DFT results

At the PBEsol level, Ta₂CrMn₃ in R3̄m (parallel spin alignment) shows a magnetic moment of 0.43 μB per atom.